Simulation summary

r2SCAN with semicore states gives an O atom (bonded to 2 Ga and 2 Zn at 1.93 to 2.13 Å) in InGaZnO4 in the amorphous phase (defect-free, quenched sample 4) (remark: such values missed their lab check; a learned potential made the glass) an electric quadrupole coupling constant C_Q of the O-17 nucleus of 2.81 MHz.
LAK on r2SCAN geometries predicts that an O atom (bonded to 2 In and 2 Zn; 3.10 Å from the defect) at an O vacancy holding one H (charge -1; as H on metal; the missing O was bonded to 1 In, 1 Ga and 1 Zn; nearest metals In at 2.0 Å, Zn at 2.1 Å, Ga at 2.6 Å, Ga at 3.2 Å and Zn at 3.5 Å) in amorphous mixed oxide of indium, gallium and zinc in the atomic proportions 1:2:1 (remark: such values missed their lab check; a learned potential made the glass; metals trap two of the electrons, and in HSE06 such forms are almost never as stable as charge +1; includes a lasting rearrangement of the glass) has an electric quadrupole coupling constant C_Q of the O-17 nucleus of 1.62 MHz.
LAK on r2SCAN geometries predicts that an O atom (bonded to 4 In; 3.10 Å from the defect) at interstitial H (charge +1; as a hydroxyl; nearest metals Zn at 2.4 Å, Zn at 2.4 Å, In at 2.5 Å, Zn at 2.8 Å and In at 2.9 Å) in amorphous mixed oxide of indium, gallium and zinc in the atomic proportions 5:1:6 (remark: such values missed their lab check; a learned potential made the glass) has an electric quadrupole coupling constant C_Q of the O-17 nucleus of 3.71 MHz.
HSE06 on r2SCAN geometries predicts that an O atom (bonded to 2 In and 1 Ga; 2.71 Å from the defect) at an O vacancy (charge +2; the missing O was bonded to 2 In, 1 Ga and 1 Zn; nearest metals Zn at 2.0 Å, In at 2.2 Å, Ga at 2.3 Å, In at 2.6 Å and Zn at 3.1 Å) in amorphous mixed oxide of indium, gallium and zinc in the atomic proportions 4:2:3 (remark: such values missed their lab check; a learned potential made the glass) has an electric quadrupole coupling constant C_Q of the O-17 nucleus of 5.00 MHz.
DFT (r2SCAN) gives an O atom (bonded to 4 In; 3.10 Å from the defect) at interstitial H (charge -1; as a hydroxyl; nearest metals In at 2.6 Å, In at 2.7 Å, In at 3.0 Å, In at 3.1 Å and In at 3.2 Å) in In2O3 in the amorphous phase (remark: such values missed their lab check; a learned potential made the glass; it may ionize in a larger cell; metals trap two of the electrons, and in HSE06 such forms are almost never as stable as charge +1; includes a lasting rearrangement of the glass) an electric quadrupole coupling constant C_Q of the O-17 nucleus of 2.26 MHz and a ηQ of 0.54.
DFT (r2SCAN) gives an O atom (bonded to 2 In and 1 Ga; 2.90 Å from the defect) at interstitial H (charge -1; as H on metal; nearest metals In at 1.7 Å, Ga at 2.5 Å, Ga at 2.6 Å, Ga at 3.3 Å and Ga at 3.3 Å) in amorphous In-Ga-Zn oxide (In:Ga:Zn = 2:2:1) (remark: such values missed their lab check; a learned potential made the glass; the structure isn't a minimum in HSE06; usually not the lowest form at this charge) an electric quadrupole coupling constant C_Q of the O-17 nucleus of 5.22 MHz and a ηQ of 0.08.
HSE06 on r2SCAN geometries gives an O atom (bonded to 3 In; 2.10 Å from the defect) at an O vacancy (charge +2; the missing O was bonded to 3 In and 1 Zn; nearest metals In at 2.1 Å, Zn at 2.5 Å, In at 2.6 Å, In at 2.6 Å and In at 3.5 Å) in a-InZnO (In:Zn = 1:1) (remark: such values missed their lab check; a learned potential made the glass; includes a lasting rearrangement of the glass) an electric quadrupole coupling constant C_Q of the O-17 nucleus of 5.08 MHz.
LAK on r2SCAN geometries gives an O atom (bonded to 1 In, 1 Ga and 1 Zn; 2.49 Å from the defect) at an O vacancy holding one H (charge +1; as H on metal; the missing O was bonded to 1 In, 1 Ga and 1 Zn; nearest metals Ga at 1.6 Å, In at 2.1 Å, Zn at 2.4 Å, Zn at 3.2 Å and Zn at 3.3 Å) in amorphous mixed oxide of indium, gallium and zinc in the atomic proportions 1:1:2 (remark: such values missed their lab check; a learned potential made the glass) an electric quadrupole coupling constant C_Q of the O-17 nucleus of 5.13 MHz.
LAK on r2SCAN geometries gives an O atom (bonded to 2 Ga and 1 Zn at 1.80 to 1.93 Å) in a-GaZnO (Ga:Zn = 2:1) (defect-free, quenched sample 2) (remark: such values missed their lab check; a learned potential made the glass) an electric quadrupole coupling constant C_Q of the O-17 nucleus of 5.16 MHz.
LAK on r2SCAN geometries gives an O atom (bonded to 3 In and 1 Zn at 1.93 to 2.33 Å) in a-InZnO (In:Zn = 1:3) (defect-free, quenched sample 3) (remark: such values missed their lab check; a learned potential made the glass; the sign means little, as η is near 1) an electric quadrupole coupling constant C_Q of the O-17 nucleus of 3.21 MHz.
HSE06 on r2SCAN geometries predicts that an O atom (bonded to 3 Ga; 3.80 Å from the defect) at interstitial H (charge -1; as a hydroxyl; nearest metals Ga at 2.5 Å, Ga at 2.5 Å, Ga at 2.7 Å, Ga at 3.0 Å and Ga at 3.1 Å) in a-InGaO (In:Ga = 1:5) (remark: such values missed their lab check; a learned potential made the glass; metals trap two of the electrons, and in HSE06 such forms are almost never as stable as charge +1; includes a lasting rearrangement of the glass) has an electric quadrupole coupling constant C_Q of the O-17 nucleus of 4.12 MHz.
HSE06 on r2SCAN geometries predicts that an O atom (bonded to 4 In; 3.78 Å from the defect) at an O vacancy (charge +2; the missing O was bonded to 1 In and 2 Ga; nearest metals Ga at 2.3 Å, In at 2.5 Å, Ga at 2.6 Å, In at 3.1 Å and In at 3.6 Å) in amorphous mixed oxide of indium, gallium and zinc in the atomic proportions 2:1:1 (remark: such values missed their lab check; a learned potential made the glass) has an electric quadrupole coupling constant C_Q of the O-17 nucleus of 2.80 MHz.
HSE06 on r2SCAN geometries gives an O atom (bonded to 2 Ga; 2.73 Å from the defect) at an O vacancy (charge 0; the missing O was bonded to 2 Ga and 1 Zn; nearest metals Ga at 1.6 Å, Ga at 1.7 Å, Zn at 1.8 Å, Ga at 3.7 Å and Zn at 3.9 Å) in amorphous mixed oxide of indium, gallium and zinc in the atomic proportions 1:3:2 (remark: such values missed their lab check; a learned potential made the glass) an electric quadrupole coupling constant C_Q of the O-17 nucleus of -5.58 MHz.
DFT (r2SCAN) predicts that an O atom (neighbours Zn at 2.01 Å (which has 4 O), Zn at 2.02 Å (4 O), In at 2.07 Å (4 O), Zn at 2.13 Å (5 O); 2.55 Å from the defect) at an O vacancy (charge 0; the missing O was bonded to 3 In and 2 Zn; nearest metals In at 1.5 Å, Zn at 2.2 Å, Zn at 2.3 Å, In at 2.6 Å and In at 2.6 Å) in a-InZnO (In:Zn = 1:5) (remark: such values missed their lab check; a learned potential made the glass; the sign means little, as η is near 1) has an electric quadrupole coupling constant C_Q of the O-17 nucleus of -2.49 MHz and a ηQ of 0.99.
HSE06 on r2SCAN geometries gives an O atom (bonded to 1 Ga and 2 Zn; 3.29 Å from the defect) at an O vacancy holding one H (charge +1; as H on metal; the missing O was bonded to 4 Zn; nearest metals Zn at 1.9 Å, Zn at 2.1 Å, Zn at 2.4 Å, Zn at 2.8 Å and Zn at 2.9 Å) in amorphous mixed oxide of indium, gallium and zinc in the atomic proportions 1:1:4 (remark: such values missed their lab check; a learned potential made the glass) an electric quadrupole coupling constant C_Q of the O-17 nucleus of -3.90 MHz.
r2SCAN with semicore states predicts that an O atom (bonded to 3 In at 2.04 to 2.19 Å) in amorphous mixed oxide of indium, gallium and zinc in the atomic proportions 3:1:2 (defect-free, quenched sample 7) (remark: such values missed their lab check; a learned potential made the glass) has an electric quadrupole coupling constant C_Q of the O-17 nucleus of 2.52 MHz.
DFT (r2SCAN) gives an O atom (bonded to 3 In and 1 Zn; 2.46 Å from the defect) at interstitial H (charge -1; as H on metal; nearest metals In at 1.9 Å, In at 2.1 Å, Ga at 2.2 Å, Zn at 3.0 Å and Zn at 3.1 Å) in amorphous In-Ga-Zn oxide (In:Ga:Zn = 5:1:3) (remark: such values missed their lab check; a learned potential made the glass; usually not the lowest form at this charge) an electric quadrupole coupling constant C_Q of the O-17 nucleus of 3.26 MHz and a ηQ of 0.38.
HSE06 on r2SCAN geometries gives an O atom (bonded to 2 In and 2 Zn; 2.89 Å from the defect) at interstitial H (charge -1; as a hydroxyl; nearest metals Zn at 2.5 Å, Zn at 2.5 Å, Zn at 2.7 Å, In at 2.9 Å and Zn at 3.1 Å) in a-InZnO (In:Zn = 1:2) (remark: such values missed their lab check; a learned potential made the glass; it may ionize in a larger cell; metals trap two of the electrons, and in HSE06 such forms are almost never as stable as charge +1; includes a lasting rearrangement of the glass) an electric quadrupole coupling constant C_Q of the O-17 nucleus of -0.76 MHz.
DFT (r2SCAN) predicts that an O atom (bonded to 3 In and 1 Ga; 2.63 Å from the defect) at an O vacancy holding one H (charge -1; as H on metal; the missing O was bonded to 2 In and 2 Ga; nearest metals In at 2.0 Å, In at 2.3 Å, Ga at 2.3 Å, Ga at 2.3 Å and In at 2.9 Å) in amorphous mixed oxide of indium, gallium and zinc in the atomic proportions 3:2:1 (remark: such values missed their lab check; a learned potential made the glass; it may ionize in a larger cell; metals trap two of the electrons, and in HSE06 such forms are almost never as stable as charge +1) has an electric quadrupole coupling constant C_Q of the O-17 nucleus of 2.15 MHz and a ηQ of 0.66.
DFT (r2SCAN) gives an O atom (bonded to 3 In; 3.66 Å from the defect) at an O vacancy (charge 0; the missing O was bonded to 3 In; nearest metals In at 1.3 Å, In at 1.9 Å, In at 2.5 Å, In at 3.6 Å and In at 3.6 Å) in amorphous mixed oxide of indium, gallium and zinc in the atomic proportions 10:1:1 (remark: such values missed their lab check; a learned potential made the glass; includes a lasting rearrangement of the glass) an electric quadrupole coupling constant C_Q of the O-17 nucleus of 4.26 MHz and a ηQ of 0.54.